| crystal | symmetry | functional | remark | result | experimental value |
|---|---|---|---|---|---|
| tetragonal Hf₂TaC₃ | No. 139 | HSE06 | without LO-TO splitting | top zone-centre optical mode 679 cm-1 | - |
| trigonal Y₄Sb₂S₃ | No. 164 | HSE06+D3(BJ) | - | wavenumber of the lowest-lying optical phonon at the Brillouin zone centre (negative if imaginary) 40.97 cm-1 | - |
| stannite Cu₂HgGeS₄ | - | HSE06 | - | calculated band-gap energy 1.09 eV | Cu2HgGeS4 (high-temperature orthorhombic, Pmn21): band gap = 1.6 eV |
| tetragonal Au₂CdSnTe₄ | No. 121 | PET-OMat-S (machine-learned potential) | without LO-TO splitting | top zone-centre optical mode 161 cm-1 | - |
| orthorhombic Y₃ScAg₆ | No. 38 | AM05 | doubtful: it includes the strain energy of another functional's geometry | formation energy referenced to the I4/mmm phases of Sc₂Ag₃ and Y₂Ag₃ 9.752 meV per atom | - |
| triclinic ordered Hf₀.₅Zr₀.₂₅Ti₀.₂₅SSe | No. 1 | rVV10 | - | volume per atom 23.6 Å³ per atom | - |
| tetragonal ordered Al₂CS₀.₅Se₀.₅ | No. 82 | r²SCAN | without LO-TO splitting | top zone-centre optical mode 764 cm-1 | - |
| rhombohedral ordered In₀.₈Al₀.₂P | No. 160 | PET-OMAD-S (machine-learned potential) | - | formation energy -0.26 eV atom⁻¹ | - |